DFT results

Within r2SCAN+rVV10, the reaction P-O + H2 → P-H + H-O of one molecule with one P-O bond in P-doped amorphous SiO2 (PSG) with eight Si atoms for every P atom (simulation cell Si32P4O74) (at one 1.58 Å bond picked for a low transition state, with the attacked P bonded to 4 O, and the leaving O to 1 P and 1 Si at an angle of 143° to the bond, in the product) (remark: the glass is a bond-switching model) is found to have an attacked-P Bader charge of 3.50 e, a Bader effective charge of the departing O atom of -1.48 e, a net atomic charge of the molecule's attacking H from Bader analysis of -0.50 e and a Bader charge on the transferred H atom of 0.68 e.